Computed values

Within DFT-r2SCAN, the (100) surface plane of beta-RbCrCl₃ (12.0 Å thick film) (remark: not the ground state) is found to have an ionization potential of 3.79 eV.